We ran DFT-PBEsol on tetragonal AuHg2GaTe4 (I-4, No. 82) and found that its formation energy is -0.16 eV/atom. We ran DFT-r2SCAN on Zr2FeGaC (P4/mmm) (remark: not the ground state) and found that its calculated band gap is 0.00 eV. When monoclinic Pb4AtI7 (Cm, No. 8) is calculated with r²SCAN+rVV10, the formation energy is -0.99 eV/atom. We ran LDA (VWN) on zinc-blende BeS (F-43m) and found that its mean electron effective mass is 0.36 m_e.